amorphous SiO2 on amorphous InGaZnO4 (model 2), O atom (bonded to 1 H at 0.97 Å and 2 Ga at 1.95 Å; bonded to the added H; 4.1 Å into the amorphous InGaZnO4 from the interface) at N on O's site with added H (charge +4; spin moment 2 μB; 2.6 Å into the amorphous InGaZnO4 from the interface) in a stack; HSE06 ΔSCF (remark: atoms' shifts narrowly missed their lab check; one small model of the interface; the mean of any spin-split line; includes a wider rearrangement of the stack); O 1s core-level shift (CLS) referenced to the same atom in the defect-free cell 2.78 eV
gaseous CH2CCO, 10 Pa in 100 Pa N$_2$; unimolecular rate theory on PBE0-D3(BJ) (remark: the same calculation in ωB97M-V missed its lab check on main-group rates; faster routes may be missing); decadic logarithm of the maximum total rate coefficient for single-step unimolecular decomposition in s⁻¹ at 100 °C -17.1; decadic logarithm of the maximum total rate coefficient for single-step unimolecular decomposition in s⁻¹ at 200 °C -10.7; decadic logarithm of the maximum total rate coefficient for single-step unimolecular decomposition in s⁻¹ at 300 °C -6.6; decadic logarithm of the maximum total rate coefficient for single-step unimolecular decomposition in s⁻¹ at 400 °C -3.8; lower bound on the temperature at which the total one-step unimolecular decomposition rate reaches 0.01 s⁻¹ 490 °C
bare W(110), Mo(CO)6 adsorbed on a full inhibitor layer of methanethiol (bound by MeSH → CH3S* + ½ H2; 8.1 per nm²), 1.48 nm² cell; rev-vdW-DF2//r2SCAN+rVV10 (remark: not checked against measurements); molecular adsorption energy, E(surface + molecule) − E(surface) − E(molecule) -0.34 eV
zinc-blende boron monophosphide in No. 216, Cr atom occupying a B lattice site (Cr$_\text{B}$), uncharged, 3 unpaired e⁻; GGA-PBEsol (remark: rough, as its electronic state depends on the k-points; sensitive to a small gap between the defect's levels); force constant k of the Cr–P stretch (4 nearest P atoms) 14.2 eV/Å²
tetragonal tungsten silicide in No. 139, diffusion of interstitial Sn; PBEsol on r2SCAN geometries (remark: not checked against measurements; a lower, disordered structure isn't counted); E$_m$ in the (001) plane 2.36 eV; upper limit on the migration energy for diffusion in all three dimensions 3.76 eV
CH$_4$ on clean monoclinic HfO$_2$($\bar{1}$11), undissociated, 0.76 molecules/nm²; RPA@PBEsol//r2SCAN+rVV10 (remark: not checked against measurements); adsorption energy, defined as E(adsorbate/surface) − E(surface) − E(free adsorbate) -0.20 eV
amorphous In-Zn-O with In:Zn = 1:2, O atom (neighbours Zn at 2.05 Å (which has 4 O), In at 2.14 Å (3 O), In at 2.20 Å (6 O), In at 2.36 Å (6 O); 4.83 Å from the defect) at an O vacancy holding one H (charge 0; as H on metal; the missing O was bonded to 4 Zn; nearest metals Zn at 1.7 Å, Zn at 1.8 Å, Zn at 2.3 Å, Zn at 3.2 Å and Zn at 3.4 Å); r2SCAN meta-GGA (remark: not checked against measurements; a learned potential made the glass; this form is never the stable one in HSE06); isotropic component of the ¹⁷O hyperfine tensor -43.0 MHz; principal value of A(¹⁷O) with the smallest magnitude -28.1 MHz; ¹⁷O hyperfine tensor eigenvalue of second-largest magnitude -28.5 MHz; largest-magnitude ¹⁷O A-tensor principal component -72.4 MHz
the gas-phase dissociative ionization e⁻ + HfF2(NMe2) → HfF2⁺ + NMe2 + 2 e⁻; CCSD(T)//ωB97X-D3(BJ) (remark: not checked against measurements); thermodynamic threshold energy at 0 K 11.68 eV
wurtzite Al0.67Sc0.33N with Ga on 16.7% of the cation sites, (0001) film at 0% biaxial strain, one quasi-random Al24Sc16Ga8N48 cell; r2SCAN+rVV10 (remark: this method missed its lab check); thickness-mode electromechanical coupling coefficient kt² 17.9 %
LaF3(0001), reaction La(OCH3)2* + F* + Si(CH3)3(OCH3)(g) → La(OCH3)3* + SiF(CH3)3(g) at a top La atom (originally bonded to 9 F), 1.33 nm² cell; r2SCAN+rVV10 (remark: not checked against measurements); ligand-uptake reaction energy 0.07 eV
isolated neutral Na–Cd diatomic system, zero of energy at infinitely separated atoms, lowest electronic state obtained; scalar-relativistic ωB97M-V (remark: not checked against measurements); interatomic potential energy U(r) at r = 0.5 Å 1034.4 eV; interatomic potential energy U(r) at r = 0.6 Å 586.8 eV; interatomic potential energy U(r) at r = 0.7 Å 354.1 eV; interatomic potential energy U(r) at r = 0.8 Å 225.1 eV; interatomic potential energy U(r) at r = 0.9 Å 147.7 eV; interatomic potential energy U(r) at r = 1 Å 96.51 eV
vacancy-compensated Zn-doped ZrO$_2$ (monoclinic, P21/c) with 9.38% Zn on cation sites and 4.69% vacancies on O sites, σ = 0, single SQS configuration, Zr$_{29}$Zn$_3$O$_{61}$; HSE06 hybrid DFT (remark: not checked against measurements); shortest edge length of the pseudo-cubic unit cell 5.156 angstrom; intermediate-length cell edge in the pseudocubic setting 5.157 angstrom; max(a$_{pc}$, b$_{pc}$, c$_{pc}$) 5.311 angstrom
the gas-phase dissociation BF3 → BF2 + F; PBE0-D3(BJ)//ωB97X-D3(BJ) (remark: not checked against measurements); BDE(0 K) 7.11 eV
pyridine adsorbed on Si0.5Ge0.5(100), with OH on each dimer's Si and H on its Ge, on alternate sides of the row, undissociated, 0.82 molecules/nm²; RPBE-D3//r2SCAN+rVV10 (remark: not checked against measurements; one random arrangement of the alloy); adsorption energy, defined as E(adsorbate/surface) − E(surface) − E(free adsorbate) -0.75 eV
Si2CN4 in Aea2, B on N's site, on the 8b site with 1 C neighbours at a mean 1.21 Å, with the pure elements as reservoirs; rev-vdW-DF2 with HSE06 band edges (remark: not converged with the cell's size; not checked against measurements); energy of defect formation with the Fermi level at the gap centre 3.77 eV; energetically most favorable charge state, Fermi level halfway between VBM and CBM 1 e
interstitial O in amorphous In-Ga-Zn oxide (In:Ga:Zn = 2:3:1), at a site where it rests at charge 0 as a peroxide ion, with O bonded to Ga at 1.95 Å, In at 2.11 Å, and O bonded to Ga at 2.09 Å, In at 2.17 Å, In at 2.27 Å, Fermi level at the conduction band minimum, against ½O2; HISS (remark: a learned potential made the glass; not checked against measurements, and a related check on crystals missed; a single hole may be bound too weakly; one site in one model; a lower form of another sort isn't counted); charged-state formation energy (q = -1) 0.13 eV